DFT results

At the GGA-PBEsol level, ditantalum boride [I4/mcm, No. 140] shows a R at 589 nm of 48.64 % and a refractive index at 193 nm of 2.426.